Simulation summary

r²SCAN+rVV10 run on adsorbed Hf monomer at a type-B step (triangular microfacet) on Pt(111) (remark: this method missed its lab check on metal adatoms; the adatom is metastable, as it's lower once it enters or rearranges the surface; the slab's magnetism may be an artefact) finished: adsorption energy at the step's foot, from the free atom (negative if bound) = -9.638 eV
LAK on r²SCAN geometries run on amorphous phase of In-Ga-Zn-O with 5:1:6 cation stoichiometry, O atom (bonded to 4 Zn; 2.39 Å from the defect) at an O vacancy with one H 3.3 Å away (charge -1; as H on metal; the missing O was bonded to 2 In and 2 Zn; the metals nearest to the vacant site are In at 1.6 Å, Zn at 1.8 Å, Zn at 2.0 Å, Zn at 2.3 Å and Zn at 3.6 Å) (remark: such values missed their lab check; a learned potential made the glass; it may ionize in a larger cell; metals trap two of the electrons, and in HSE06 such forms are almost never as stable as charge +1) finished: quadrupole coupling C_Q of ¹⁷O = 1.41 MHz
LDA on r²SCAN+rVV10 geometries run on wurtzite-phase AlN(0001) layer between two platinum (111) contacts held at the same potential, 8 cation planes thick, fcc Pt strained to fit the film, abrupt single-domain model, with 1/3 N removed for each outermost cation at its top interface (remark: not checked against measurements; an electrode reconstructed) finished: difference between the polarities in the two interfaces' mean electron barrier (polarized up minus down) = -0.67 eV, energy difference between the polarities (polarized up minus down) = 0.67 J/m²
PBEsol ΔSCF on r²SCAN+rVV10 geometries run on bare GaAs (110) substrate, W atom (in F5W; bonded to 5 F, and to As of the surface) of the adsorbed product of the step WF6 → WF5* + F*, coverage 0.74 per nm² (remark: not checked against measurements; the product may have lower forms; less sure, as electrons probably drifted into a level that the hole pulls down; less sure for a transition metal in a compound) finished: core-level W 4f7/2 binding-energy shift (relative to W bonded to 6 F in gaseous WF6) = -5.46 eV
rev-vdW-DF2 run on the reaction Ru(OH)* → RuO* + H* on Al/Ru-terminated RuAl(110) (remark: this method missed its lab check) finished: activation barrier from the adsorbed reactant = 1.06 eV
optB88-vdW//rev-vdW-DF2 run on Zn(C2H5)2 adsorbed on Ir(111) precovered with 2.5 Me-amd per nm², 1.61 nm² cell, Me-amd: N,N'-dimethylacetamidinate (remark: the same calculation in rev-vdW-DF2 missed its lab check on clean surfaces; an adsorbed state may be short-lived; it may split as it lands; the clean surface's cell may differ in width) finished: change in adsorption energy from the clean surface (positive if weaker) = 0.51 eV
DFT-r2SCAN run on S substituting for Al at the Σ3 (112)[1-10] symmetric tilt grain boundary in CsCl-type IrAl, one solute atom per 0.88 nm² (remark: not checked against measurements) finished: segregation energy from a substitutional site in bulk IrAl (negative if bound) (most stable site) = -1.53 eV
r²SCAN+rVV10//rev-vdW-DF2 run on surface step Rh(acac)(CO)2* → Rh(acac)(CO)* + CO* on Al-precovered Rh(211) (5.6 Al/nm²), 1.78 nm² cell, acac: acetylacetonate (remark: the same calculation in rev-vdW-DF2 missed its lab check on clean surfaces' barriers; it may split as it lands; the slab's lower magnetic state isn't used) finished: activation barrier from the adsorbed reactant = 0.17 eV
DFT-HSE06 run on three-coordinated Si bonded to one Ge, one O and one Si near the interface of HfO2/SiO2 on Si0.5Ge0.5(001) biaxially strained to Si, 0.7 Å into the Si0.5Ge0.5 from interface 1, the upper (001) face of Si0.5Ge0.5 against SiO2, total charge +1, reaction: Si-H → bare Si + H in a nearby bond (remark: one path at one site in one model; this method missed its lab check) finished: reverse barrier = 0.81 eV
LAK with a full core hole on r²SCAN geometries run on Ga2O3 with an amorphous structure, O atom (neighbours Ga at 1.91 Å (which has 5 O), Ga at 1.92 Å (4 O), Ga at 1.96 Å (4 O); 2.16 Å from the defect) at an O vacancy (charge +2; the missing O was bonded to 3 Ga; nearest metals Ga at 1.9 Å, Ga at 2.4 Å, Ga at 2.7 Å, Ga at 3.0 Å and Ga at 3.2 Å) (remark: such values missed their lab check; a learned potential made the glass) finished: shift of the onset of the O K-edge absorption (relative to the same atom without the defect) = 0.27 eV, shift of the centroid of the O K-edge absorption (relative to the same atom without the defect) = 0.01 eV
DD-RSH-CAM run on ordered Ga0.125Al0.875N (space group Cm), Sc dopant on an Al site, an ordered alloy, on the 2a site with 4 N neighbours at a mean 1.90 Å finished: emission width at 300 K (electron capture at charge +1) = 0.62 eV
PW6B95-D3(BJ)//ωB97X-D3(BJ) run on the reactant complex of the gas-phase abstraction Ga(C2H5)3 + O → Ga(C2H4)(C2H5)2 + OH, triplet (remark: not checked against measurements) finished: enthalpy at 298 K relative to the separated reactants = -155.4 kJ/mol
r²SCAN+rVV10 run on 2-atom Pd cluster on bare distorted cubic TaN(100), lowest form found, unreacted with the surface (remark: this method missed its lab check; the slab's magnetism may be an artefact; this method wrongly makes the bulk metal magnetic; a soft, vacancy-free slab, unlike the real crystal) finished: energy per atom relative to the bulk metal = 0.92 eV
PBEsol at r²SCAN's lattice run on monoclinic zirconium oxide (space group P2_1/c), defect pair of a N dopant on an O site and a N dopant on an O site, charge +1, at a 3-fold site of O, C1 symmetry finished: bond length N-N (at the defect) = 1.341 Å
ωB97M-V/C-PCM//B3LYP-D4 run on NH4⁺-assisted cleavage by F⁻ of the Ge–Si bond in a GeH(SiH3)(OH)-SiH3 cluster representing SiGe in water, 3 further explicit waters, etchant at 1 mol/L, its parts already together, direct path with no adduct (remark: this method missed its lab check; the change with temperature is unreliable; rough, as its top isn't a saddle; ωB97M-V's barriers for Ge and SiGe are far above those from measured etch rates) finished: log10 of the Eyring rate per bond in s⁻¹ (80 °C, 1 mol/L of preassociated etchant) = -8.0
r²SCAN on HSE06 geometries run on m-hafnium dioxide, defect pair of a Sc dopant on a Hf site and a Si dopant on a Hf site, charge -2, spin 1/2, about C1 symmetry, nucleus: Sc with 7 O at 2.05 to 2.31 Å, part of the defect, 2.88 Å from the atom with the most spin finished: net spin on the atom (in its Voronoi cell) = 0.002 electrons
LDA on r²SCAN+rVV10 geometries run on a shorted capacitor of polar (Pca21) Hf0.5Zr0.5O2 (001) between Rh(110) electrodes, 8 cation planes thick, ordered alloy, fcc Rh strained to fit the film, abrupt single-domain model, polarization counted from cubic fluorite (remark: not checked against measurements) finished: out-of-plane electric field in the film (negative if it opposes the polarization) = 2.2 MV/cm
LAK on r²SCAN geometries run on amorphous phase of In-Ga-Zn-O with 1:1:4 cation stoichiometry, H atom (of a hydroxyl; nearest O at 0.992 and 1.84 Å; its O has Zn at 1.99 Å (which has 4 O), Ga at 2.01 Å (4 O), Zn at 2.25 Å (4 O)) at interstitial H (charge +1; as a hydroxyl; nearest metals Zn at 2.4 Å, Ga at 2.4 Å, Zn at 2.6 Å, In at 2.7 Å and Ga at 3.3 Å) (remark: such values missed their lab check, which had only other elements; a learned potential made the glass; includes a lasting rearrangement of the glass) finished: quadrupole coupling C_Q of ²H = 0.214 MHz, field-gradient asymmetry η = 0.09
RPBE on rescaled r²SCAN geometries run on V (space group Im-3m), F trapped at a vacancy, F next to 5 V (remark: not checked against measurements; run without spin, though r2SCAN would give the crystal moments) finished: binding energy of interstitial F to the vacancy (positive if they attract, without zero-point energy) = 1.40 eV, binding energy of interstitial F to the vacancy (positive if they attract, with zero-point energy from r2SCAN) = 1.41 eV
ωB97M-V/SMD//B3LYP-D4 run on the aqueous cleavage of the Si-N bond of Si(CH3)(OH)2-NHSiH3 (a cluster model of SiCN) by H2F3⁻, 3 further explicit waters, etchant at 1 mol/L, associative path (remark: this method missed its lab check; in ωB97M-V/SMD it lies below a neighboring minimum, so is no barrier from that side) finished: Gibbs energy of the second transition state relative to the separated reactants (Si-N breaks, 25 °C) = -2.2 kJ/mol
rev-vdW-DF2 run on β-Si3N4(0001) with 6.0 NH2/nm² and 6.0 NH/nm², band of the wag of NH2 bonded to Hf and Si (mixed with the twist of NH2 bonded to Hf and Si; the highest in wavenumber of 3 such; one mode per cell) at the reacting site before the step N-HfCl3* + N2H4 → N-HfCl2(NHNH2)* + HCl (earlier: HfCl4 binds at N-H and loses Cl as HCl), 1.5 nm² cell (remark: not checked against measurements) finished: infrared intensity (per cell, field normal to the surface) = 35 km/mol
DFT-HSE06 run on a Si vacancy near the interface of SiO2 on 4H-SiC(1-100), 3.8 Å into the 4H-SiC from interface 2, at a site bonded to 4 C (remark: one site in one model; one charge is only metastable; this method missed its lab check) finished: transition level above valence band of 4H-SiC (-3/-4) = 3.33 eV, transition level below conduction band of 4H-SiC (-3/-4) = -0.20 eV, transition level above valence band of amorphous SiO2 (-3/-4) = 5.82 eV, transition level below conduction band of amorphous SiO2 (-3/-4) = 1.65 eV
r²SCAN+rVV10 run on pristine hexagonal La2O3(0001), band of the Hf-O stretch of O bonded to Hf and three La (mixed with the La-O stretch of O bonded to Hf and three La; Hf-O stretch of O bonded to Hf and two La; one mode per cell) at the reacting site after the step HfCl4 → HfCl3* + Cl*, 1.2 nm² cell (remark: such values missed their lab check in r2SCAN+rVV10; other bonds also changed, which the equation doesn't show; the product may have lower forms) finished: harmonic wavenumber = 578 cm-1
r²SCAN with HSE06 band edges run on luzonite Ga0.75Al0.25As, Ni dopant on an Al site, an ordered alloy (remark: such peaks were too low in GaN; this method missed its lab check on levels) finished: emission peak if radiative (electron capture at charge 0) = 0.92 eV
ωB97M-V//ωB97X-D3(BJ) run on the gas-phase dissociation TiPh(OMe)3⁻ → Ti(OMe)3 + Ph⁻ (remark: not checked against measurements) finished: dissociation energy at 0 K = 2.44 eV
HISS run on 4H-carborundum (space group P6_3mc), defect pair of a Mg dopant on a Si site and a P dopant on a C site, on the quasi-cubic site of C and the quasi-cubic site of Si, net spin 3 μB at charge +2 and 2 μB at charge +1 (remark: the spin is unsure; such values missed their lab check) finished: relaxation energy (charge +2, from the geometry of charge +1) = 0.45 eV, Huang Rhys factor (charge +2, from the geometry of charge +1) = 7.1, effective phonon energy (charge +2, along the +2/+1 configuration coordinate) = 57 meV, relaxation energy (charge +1, from the geometry of charge +2) = 0.49 eV, Huang Rhys factor (charge +1, from the geometry of charge +2) = 7.3, effective phonon energy (charge +1, along the +2/+1 configuration coordinate) = 60 meV
DFT-r2SCAN run on zinc(II) oxide (space group P6_3mc), wurtzite structure, under a constant hydrostatic tension of 2 GPa, in tension along [2-1-10], other stresses relaxed, stress and strain counted from the hydrostatic state finished: distance between the Zn-O neighbours that the load stretches most (at 0% tensile strain) = 1.982 Å, distance between the Zn-O neighbours that the load stretches most (at 1% tensile strain) = 1.984 Å, distance between the Zn-O neighbours that the load stretches most (at 2.5% tensile strain) = 1.988 Å, distance between the Zn-O neighbours that the load stretches most (at 5% tensile strain) = 1.996 Å, distance between the Zn-O neighbours that the load stretches most (at 7.5% tensile strain) = 2.005 Å, distance between the Zn-O neighbours that the load stretches most (at 10% tensile strain) = 2.016 Å
ωB97M-V/C-PCM//B3LYP-D4 run on aqueous oxidation of the Si-B bond of SiF3-BH3⁻ (a cluster model of boron-doped silicon) by peracetic acid, 3 further explicit waters, etchant at 1 mol/L, multistep oxidation (remark: this method missed its lab check; the change with temperature is unreliable) finished: log10 of the Eyring rate per bond in s⁻¹ (80 °C, 1 mol/L of etchant) = -7.3
RPBE run on boron monoarsenide (space group F-43m), in uniaxial strain normal to (110), lateral lattice held finished: true tensile stress (at 1.2% tensile strain) = 3.45 GPa, true tensile stress (at 3% tensile strain) = 8.09 GPa, true tensile stress (at 6% tensile strain) = 14.7 GPa, true tensile stress (at 9% tensile strain) = 19.8 GPa, true tensile stress (at 12% tensile strain) = 23.7 GPa, true tensile stress (at 15% tensile strain) = 26.5 GPa
DLPNO-CCSD(T)/CBS//B3LYP-D4 plus ωB97M-V/SMD solvation run on NH2O⁻ attack on a SiH3-GeH3 cluster representing SiGe with Si–Ge bond rupture in aqueous medium, 3 further explicit waters, etchant at 1 mol/L, associative path (remark: this method missed its lab check; no saddle was found, so a constrained structure stands in for it) finished: Gibbs energy of the second transition state relative to the separated reactants (Si-Ge breaks, 25 °C) = 12.3 kJ/mol
LAK on r²SCAN geometries run on amorphous phase of In-Ga-Zn-O with 3:1:1 cation stoichiometry, Ga atom (neighbours O at 1.85, 1.85 and 2.03 Å; nearest metal In at 3.17 Å; 3.23 Å from the defect) with the most spin in its sphere at an O vacancy holding one H (charge 0; as H on metal; the missing O was bonded to 2 In and 2 Zn; nearest metals Zn at 1.8 Å, In at 2.1 Å, Zn at 2.5 Å, In at 2.5 Å and Zn at 3.7 Å) (remark: a learned potential made the glass; it may ionize in a larger cell; this form is never the stable one in HSE06) finished: net s spin on the atom (in its PAW sphere) = 0.191 electrons, net p spin on the atom (in its PAW sphere) = 0.125 electrons, net d spin on the atom (in its PAW sphere) = -0.001 electrons
LAK ΔSCF on r²SCAN geometries run on amorphous phase of In-Ga-Zn-O with 1:4:1 cation stoichiometry, Ga atom (with a share of the trapped electrons; neighbours O at 1.86, 1.93 and 2.08 Å; nearest metal Ga at 2.42 Å; 3.12 Å from the defect) at an O vacancy holding one H (charge -1; as H on metal; the missing O was bonded to 2 Ga; nearest metals Ga at 1.9 Å, Ga at 2.3 Å, Zn at 2.6 Å, Ga at 2.9 Å and Zn at 3.0 Å) (remark: not checked against measurements; a learned potential made the glass; metals trap two of the electrons, and in HSE06 such forms are almost never as stable as charge +1; without the cell's charged background, about 0.2 eV higher per unit of positive charge) finished: core-level Ga 2p binding-energy shift (relative to its element's mean in the defect-free film) = -0.17 eV